Computed values

In2SbAs (space group I-42d) was studied in PBE (remark: doubtful: the cell and its end members may not have kept one structure), where its enthalpy of mixing ΔH_mix from the I4̄m2 end members InSb and InAs equals -4.083 meV per atom. ordered InSb₀.₇₅As₀.₂₅ (space group No. 121) was studied in r2SCAN+SOC (remark: doubtful: it includes the strain energy of another functional's geometry), where its enthalpy of mixing ΔH_mix from the I4̄m2 end members InSb and InAs equals 7.233 meV per atom. ordered InSb₀.₂₅As₀.₇₅ (space group No. 121) was studied in r2SCAN+SOC (remark: doubtful: it includes the strain energy of another functional's geometry), where its enthalpy of mixing ΔH_mix from the I4̄m2 end members InSb and InAs equals 8.015 meV per atom.